Simulation summary

ZnCaSr₂N (space group P4/mmm)
functional: r2SCAN+rVV10
absolute value of the nuclear quadrupole coupling constant of calcium: 11.2 MHz
highest-frequency Ca NQR line: 2.40 MHz
electric field gradient Vzz at Zn: 0.43 ×10²¹ V/m²
η of the EFG at Zn: 0.00
absolute value of the nuclear quadrupole coupling constant of zinc: 1.26 MHz
highest-frequency Zn NQR line: 0.377 MHz

Pd₆MnNb (space group P4/mmm)
functional: r2SCAN
absolute value of the nuclear quadrupole coupling constant of manganese: 6.29 MHz
highest-frequency Mn NQR line: 1.89 MHz